We ran RPBE//rev-vdW-DF2 on cyclo[C(CC)CCC(CH$_2$)CHCH]_ad + O_ad → cyclo[C(CC)CCC(CH)CHCH]_ad + OH_ad on the (10$\bar{1}$5) surface of Ru (remark: not checked against measurements) and found that its ΔE$_{rxn}$ (species adsorbed separately) is 0.75 eV.
We ran rev-vdW-DF2//r²SCAN+rVV10 on the reaction HfCp(NMe2)3 → Hf(C5H5)(NMe2)2* + NMe2* (HfCp(NMe2)3 = (cyclopentadienyl)tris(dimethylamido)hafnium) on Mo(110) (clean surface) (supercell area of 1.12 nm²) (remark: not checked against measurements) and found that its annealed-surface reaction energy, separated reactants to adsorbed products is -3.31 eV.